Computed values

At the r2SCAN with the coupling to phonons level, tetragonal intermetallic YMg4Zr4 [I4/mmm] (spin-orbit: if heavy) shows an electronic heat capacity coefficient calculated with r2SCAN, after any correction for spin-orbit interaction of 32.21 mJ/(mol K²).
According to r2SCAN with the coupling to phonons, Ti7N8 [Fm-3m] (spin-orbit: if heavy) has an electronic heat capacity coefficient calculated with r2SCAN, after any correction for spin-orbit interaction of 14.95 mJ/(mol K²).
According to r2SCAN with the coupling to phonons, rhombohedral aluminum boride Al2B3 [R-3m] has an electronic heat capacity coefficient calculated with r2SCAN, after any correction for spin-orbit interaction of 2.56 mJ/(mol K²).
At the r2SCAN with the coupling to phonons level, trigonal calcium yttrium selenide CaY2Se3 [P-3m1] shows an electronic heat capacity coefficient calculated with r2SCAN, after any correction for spin-orbit interaction of 7.23 mJ/(mol K²).
According to r2SCAN with the coupling to phonons, cubic Al2Y6BC [Fm-3m] (spin-orbit: if heavy) has an electronic heat capacity coefficient calculated with r2SCAN, after any correction for spin-orbit interaction of 26.01 mJ/(mol K²).
According to r2SCAN with the coupling to phonons, hexagonal InY3CN [P6_3mc] (spin-orbit: if heavy) has an electronic heat capacity coefficient calculated with r2SCAN, after any correction for spin-orbit interaction of 10.44 mJ/(mol K²).
At the Eliashberg theory (on r2SCAN's linear response, with PBEsol's spin-orbit correction) level, orthorhombic hafnium selenide Hf3Se [Cmcm] shows an electronic heat capacity coefficient calculated with r2SCAN, after any correction for spin-orbit interaction of 6.92 mJ/(mol K²), an anisotropic Eliashberg Tc (r2SCAN, with any spin-orbit correction) of 0.3 K, an electron-phonon interaction constant λ of 0.40, an isotropic Eliashberg Tc of 0.2 K, a clean-limit λL (r2SCAN, SOC-corrected where applicable) of 82 nm and a ξ0 (clean limit, r2SCAN + any SOC correction) of 1680 nm.
According to r2SCAN with the coupling to phonons, TiNb6MoC8 [Fm-3m] (spin-orbit: if heavy) has an electronic heat capacity coefficient calculated with r2SCAN, after any correction for spin-orbit interaction of 22.85 mJ/(mol K²).
According to r2SCAN with the coupling to phonons, cubic zirconium nitride Zr7N8 [Fm-3m] (spin-orbit: if heavy) has an electronic heat capacity coefficient calculated with r2SCAN, after any correction for spin-orbit interaction of 11.13 mJ/(mol K²).
At the r2SCAN with the coupling to phonons level, Nb2MoSe [P4mm] shows an electronic heat capacity coefficient calculated with r2SCAN, after any correction for spin-orbit interaction of 13.53 mJ/(mol K²).
At the r2SCAN with the coupling to phonons level, tetragonal rubidium nickel nitride RbNiN2 [P4/mmm] (spin-orbit: if heavy) shows an electronic heat capacity coefficient calculated with r2SCAN, after any correction for spin-orbit interaction of 3.21 mJ/(mol K²).
According to r2SCAN with the coupling to phonons, rhombohedral yttrium scandium zirconium nitride YSc2Zr2N5 [R3m] has an electronic heat capacity coefficient calculated with r2SCAN, after any correction for spin-orbit interaction of 6.68 mJ/(mol K²).
At the r2SCAN with the coupling to phonons level, rhombohedral Mg3B2O2 [R-3m] (spin-orbit: if heavy) shows an electronic heat capacity coefficient calculated with r2SCAN, after any correction for spin-orbit interaction of 2.06 mJ/(mol K²).
At the r2SCAN with the coupling to phonons level, tetragonal titanium nitride Ti4N5 [I4/m] (spin-orbit: if heavy) shows an electronic heat capacity coefficient calculated with r2SCAN, after any correction for spin-orbit interaction of 9.39 mJ/(mol K²).
According to Eliashberg theory (on r2SCAN's linear response, with PBEsol's spin-orbit correction), tetragonal titanium tantalum nitride Ti4TaN4 [I4/m] has an electronic heat capacity coefficient calculated with r2SCAN, after any correction for spin-orbit interaction of 11.58 mJ/(mol K²), an anisotropic Eliashberg Tc (r2SCAN, with any spin-orbit correction) of 2.1 K, an electron-phonon interaction constant λ of 0.47, an isotropic Eliashberg Tc of 1.6 K, a clean-limit λL (r2SCAN, SOC-corrected where applicable) of 72 nm and a ξ0 (clean limit, r2SCAN + any SOC correction) of 205 nm.
At the r2SCAN with the coupling to phonons level, NbMo2C2 [R-3m] (spin-orbit: if heavy) shows an electronic heat capacity coefficient calculated with r2SCAN, after any correction for spin-orbit interaction of 10.19 mJ/(mol K²).